{"formula": "InCdLiSe3", "sg": "Cm, #8", "xc": "HSE06", "theoretical minimum direct band gap [eV]": 2.033}
{"formula": "CsRbSn2O3", "sg": "R-3m", "case": "-0.8% biaxial strain in the (10-10) plane", "xc": "HISS", "theoretical minimum direct band gap [eV]": 1.948, "energy difference ΔE with respect to the unstrained lattice [meV atom⁻¹]": 0.603, "mean in-plane stress (negative in compression) [GPa]": -0.495}
{"formula": "InSc2N3", "sg": "I4/mmm, #139", "xc": "GW (G0W0 from HSE06)", "theoretical minimum direct band gap [eV]": 1.731}
{"formula": "LaBrI2", "sg": "Cmcm, #63", "case": "under biaxial strain of +3% in the (010) plane", "xc": "B3PW91", "theoretical minimum direct band gap [eV]": 4.009}
{"formula": "KScTe2", "sg": "P-3m1, #164", "case": "lattice fixed to that of ScAgTe2", "xc": "HSE06", "theoretical minimum direct band gap [eV]": 1.808}
{"formula": "WAl6O12", "sg": "R-3, #148", "case": "under 2 GPa pressure", "xc": "TASK", "theoretical minimum direct band gap [eV]": 4.113}
{"formula": "BaHBrCl", "sg": "Pm, #6", "case": "under biaxial strain of +0.5% in the (001) plane", "xc": "r2SCAN", "theoretical minimum direct band gap [eV]": 5.591}
{"formula": "magnesium boron nitride", "sg": "P63/mmc, #194", "case": "under biaxial strain of +0.75% in the (0001) plane", "xc": "PBEsol", "theoretical minimum direct band gap [eV]": 1.206}
{"formula": "Ca3STe2", "sg": "P-3m1", "xc": "HSE06", "theoretical minimum direct band gap [eV]": 3.227}
{"formula": "NbTaGa2Ba2O10", "sg": "P-1, #2", "case": "biaxially strained by +2.4% in the (001) plane, cell otherwise fixed", "xc": "PBEsol", "theoretical minimum direct band gap [eV]": 3.109}
{"formula": "Al2InP2As", "sg": "I-4m2, #119", "case": "uniaxially strained by -2.4% along [110]", "xc": "PBEsol", "theoretical minimum direct band gap [eV]": 1.623}
{"formula": "Sr4SbTe2Cl", "sg": "I4/mmm, #139", "case": "under biaxial strain of +1.2% in the (100) plane", "xc": "HSE06", "theoretical minimum direct band gap [eV]": 1.842}